compound	case	theory	remark	formation energy at the electrode's Fermi level (against graphite and O2 molecules) [eV]
C substituting for O in a stack of amorphous HfO2 sandwiched between TiN(001) electrodes, with 5.2 nm⁻² of excess O	in the a-HfO2 dielectric, 8.1 Å from the terminating plane of the electrode at interface 1, first shell of 4 Hf, density per area 8.6×10¹³ cm⁻²	DFT (r2SCAN)	one site in one model; the defect moves or rebonds away from this site; includes another atom's leaving its site; includes a wider rearrangement of the stack; not checked against measurements	7.72